Computed values

PBEsol gives hexagonal Ba3Mg3In2Ga (space group P-62m) a single-crystal elastic constant C44 of 21.49 GPa, a polycrystalline Poisson's ratio ν (Hill average) of 0.278, a polycrystalline longitudinal sound velocity of 3.225 km/s, a vt (polycrystal) of 1.787 km/s and a Debye temperature (elastic) of 188.5 K.

PET-OMat-S (machine-learned potential) gives GdCoAl5 (space group P4/mmm) a single-crystal elastic constant C44 of 70.07 GPa, a polycrystalline Poisson's ratio ν (Hill average) of 0.176, a polycrystalline longitudinal sound velocity of 6.346 km/s, a vt (polycrystal) of 3.977 km/s and a Debye temperature (elastic) of 502.7 K.